Task: estimate the PBEsol on HSE06 bands + SOC result for ScInN2 in P3m1 (+1.2% biaxial strain in the (0001) plane).
Answer: directionally averaged electron mobility at room temperature 546.7 cm² V⁻¹ s⁻¹, directionally averaged electron mobility in the plane of the applied strain at room temperature 678.2 cm² V⁻¹ s⁻¹ and out-of-plane electron mobility at room temperature under in-plane strain 283.8 cm² V⁻¹ s⁻¹